Task: estimate the GLLB-SC result for Hf3SnO8 (P-4m2) (at 12 GPa).
Answer: calculated band gap 4.97 eV

Q: What does PET-OMat-S (machine-learned potential) give for monoclinic ordered Ba0.25Ca1.75ZnS3 (#6)?
A: The bulk modulus is 49 GPa.

Q: What does PET-OMAD-S (machine-learned potential) give for hexagonal CaAuGe (#189)?
A: The formation energy is -0.65 eV/atom.

Q: What does DFT-PBE give for orthorhombic ordered Mg0.25Zn0.75O (#38)?
A: The lowest optical phonon at the zone centre (negative if imaginary) is 63.34 cm⁻¹.